Calculated properties

## amorphous HfO2 with 6.7 OH per nm², reaction O-H* + Hf(OiPr)4 → O-Hf(OiPr)3* + iPrOH (Hf(OiPr)4 = tetraisopropoxohafnium) at a full inhibitor layer of bis(dimethylamino)dimethylsilane (bound by SiMe2(NMe2)2 + H* → SiC4H12N* + C2H7N; 1.7 per nm²), less one molecule per cell,, 1.19 nm² cell
r2SCAN+rVV10 results
remark: one patch of a glass that a learned potential made
d_short(H-O) of the reacting pairs at the TS: 1.18 angstrom
longer of the two H-O distances involved in the reaction at the transition state: 1.25 angstrom
d_short(Hf-O) of the reacting pairs at the TS: 2.18 angstrom
longer of the two Hf-O distances involved in the reaction at the transition state: 2.23 angstrom